DFT results

Q: What does r2SCAN give for an O atom (bonded to 2 In and 2 Zn; 2.77 Å from the defect) at an O vacancy holding two H (charge 0; as two H on metals; the missing O was bonded to 2 In, 1 Ga and 1 Zn; nearest metals Zn at 2.0 Å, Ga at 2.4 Å, In at 2.5 Å, In at 2.5 Å and Ga at 3.3 Å) in low-density amorphous InGaZnO₄ (4.75 g/cm³) (remark: not checked against measurements; a learned potential made the glass; with the core hole its sign may differ)?
A: The initial-state O 1s binding-energy shift (relative to its element's mean in the defect-free film) is -0.45 eV and the initial-state O 1s binding-energy shift (relative to the same atom without the defect) is 0.07 eV.